Simulation summary

tetragonal KIr2Sb2 [I4/mmm] / r2SCAN+rVV10 / bulk modulus: 51 GPa
Ti4Pt2B9 [P3m1] / r2SCAN / volume: 9.5 Å³ per atom
tetragonal CsGdCo4Si4 [P4/mmm] / r2SCAN / formation energy: -0.37 eV per atom
orthorhombic LaVO4 [Cmce], Si-for-vanadium substitution / derived from HSE06, and from the study of a defect (r2SCAN, against HSE06's band edges, with one trapped carrier's self-interaction removed) / distance of the dopant's acceptor level from the nearer band edge: 1.66 eV
orthorhombic Cs4Zn3F10 [Cmce], (001) slab / r2SCAN / surface energy: 0.35 J/m²
tetragonal Ba3Cu2ScInO5Te2 [I4mm], (100) slab / r2SCAN / surface energy: 0.75 J/m²
tetragonal Tl2OsO6 [P4_2/mnm] / r2SCAN / formation energy: -0.88 eV per atom
Sc2Pt2SnSb [P-4m2] / r2SCAN / shear modulus: 49 GPa / Young's modulus: 129 GPa